First-principles data

Formula; Symmetry; System; Functional; Result
ZrSn2S4Se2; Cm; +2.4% uniaxial strain along [010], other dimensions held; r2SCAN+D3(BJ); "direction-averaged hole mass mh (harmonic mean) 0.911 m_0; energy relative to the unstrained structure 5.242 meV atom⁻¹; applied uniaxial stress (σ > 0 for tension) 2.872 GPa"
GaCu2AuHf4; R-3m, No. 166; -; r²SCAN; E_f -0.3 eV/atom